At the HSE06 level, CsNaO in P4/nmm shows a calculated least direct gap of 3.55 eV and a calculated band gap with spin-orbit coupling of 3.50 eV.

According to HSE06, Cs3Ho2YS6 in C2/m (remark: 4f levels left out) has a calculated least direct gap of 3.37 eV.